iridium sesquisulfide(010) surface (Pbcn), 9.0 Å thin film
functional: mBEEF
E$_{vac}$ − E$_{VBM}$: 5.61 eV

diamond cubic Si (Fd-3m), (311) surface, 9.8 Å film, hydrogen-capped
functional: LAK
E$_{vac}$ − E$_{VBM}$: 5.27 eV

scandium tribromide, isolated sheet
functional: r²SCAN
E$_{vac}$ − E$_{VBM}$: 7.66 eV

ClCsF$_{6}$(11$\bar{2}$0) surface (R$\bar{3}$), 7.9 Å thin film
functional: HSEsol
E$_{vac}$ − E$_{VBM}$: 8.77 eV

F$_{6}$LiPdRb(11$\bar{2}$0) surface (P312), 10.5 Å thin film
functional: r²SCAN
E$_{vac}$ − E$_{VBM}$: 7.61 eV

BaGaGeH(11$\bar{2}$0) surface (P3m1), 6.5 Å thin film
functional: r²SCAN
E$_{vac}$ − E$_{VBM}$: 3.69 eV

As$_{2}$Cs$_{2}$In$_{2}$S, (110)-oriented film, around 12 Å in thickness, indices relative to the ordered structure's axes, outermost Cs exchanged for K
functional: SCAN+rVV10
E$_{vac}$ − E$_{VBM}$: 3.92 eV

Cs2SnCl2I2 (I4/mmm), (100) surface, 11.1 Å film
functional: PBEsol+D3
E$_{vac}$ − E$_{VBM}$: 4.95 eV

Hg$_{4}$S$_{5}$Zn(100) surface (I$\bar{4}$m2), 4.1 Å thin film
functional: SOGGA
E$_{vac}$ − E$_{VBM}$: 5.39 eV

CdHgSe$_{3}$Zn(010) surface (Cm), 10.5 Å thin film
functional: optB86b-vdW
E$_{vac}$ − E$_{VBM}$: 5.63 eV

silver(I) chloride(100) surface (P4$_{2}$/mnm), 7.1 Å thin film
functional: LDA
E$_{vac}$ − E$_{VBM}$: 6.24 eV
expt.: AgCl (Fm-3m): ionisation energy 6 eV (photoemission threshold)

WSe2, sheet
functional: HSEsol
E$_{vac}$ − E$_{VBM}$: 5.59 eV

Bi$_{2}$In$_{3}$SbTe$_{9}$ (Cm), isolated sheet, layer number N = 1
functional: HISS+SOC
remark: doubtful
E$_{vac}$ − E$_{VBM}$: 5.58 eV

titanium trisulfide (Cmcm), isolated sheet, 3-layer-thick film
functional: HLE17
E$_{vac}$ − E$_{VBM}$: 6.89 eV

BaNa$_{2}$Se$_{4}$Si(100) surface (I$\bar{4}$2m), 7.4 Å thin film
functional: PBEsol
E$_{vac}$ − E$_{VBM}$: 5.87 eV

Pb$_{5}$SnTe$_{6}$(010) surface (C2/m), 20.4 Å thin film
functional: BEEF-vdW
E$_{vac}$ − E$_{VBM}$: 4.70 eV